Simulation summary

| Formula | System | Method | Remark | O 1s XPS binding energy shift (initial-state approximation) referenced to the mean of all O sites in the defect-free film [eV] | O 1s binding energy shift in the initial-state approximation, relative to the same atom without the defect [eV] |
|---|---|---|---|---|---|
| a-InGaZnO4 (cooling rate 270 K/ps) | O atom (bonded to 2 In and 1 Ga; to 3 In and 1 Ga without the defect; 3.84 Å from the defect) at an O vacancy (charge +2; the missing O was bonded to 1 In and 3 Zn; nearest metals Zn at 1.9 Å, Zn at 2.1 Å, In at 2.6 Å, Zn at 2.9 Å and Ga at 3.3 Å) | r²SCAN | not checked against measurements; a learned potential made the glass; includes a lasting rearrangement of the glass; without the cell's charged background, about 0.2 eV higher per unit of positive charge; with the core hole its sign may differ | 0.04 | -0.34 |